{"compound": "CoIrAg", "space_group": "I4mm", "system": "on the lattice of CoNiAg", "method": "BEEF-vdW", "density of states within about 0.2 eV of the Fermi level [states/eV per atom]": 1.113, "mean Fermi velocity [10⁵ m/s]": 2.954, "spin polarisation near the Fermi level [%]": -12.69, "largest spin moment on one atom [μB]": 1.562}